(CH₃)₂NNH₂* dissociation to CH₃N(CH₂)NH₂* + H* on PF₃/Mo(110) with 3.6 PF₃ species/nm², A = 1.12 nm² by harmonic transition-state theory on RPBE//rev-vdW-DF2 (remark: may be too fast, as any rise to the separated fragments isn't counted) -> log10 of the forward rate constant in s⁻¹ at 200 °C 6.7, log10 of the forward rate constant in s⁻¹ at 300 °C 7.8, log10 of the forward rate constant in s⁻¹ at 400 °C 8.5
amorphous SiO₂ surface with an OH density of 4.1 nm⁻², reaction O-H* + O-Cu(acac)* → (O)2Cu* + Hacac (later ligand exchange; following O-H* + Cu(acac)2 → O-Cu(acac)* + Hacac; the grafted Cu is bonded to one O and one OH of the surface), surface supercell of 1.45 nm² by ωB97M-V//r2SCAN+rVV10 (remark: r2SCAN+rVV10 missed its lab check on barriers; may be largely strain; one patch of a glass that a learned potential made) -> Ea 0.90 eV, reverse reaction barrier relative to the adsorbed product state 0.06 eV, overall kinetic barrier for reaction and desorption (largest cumulative climb between any state and a later one) 1.88 eV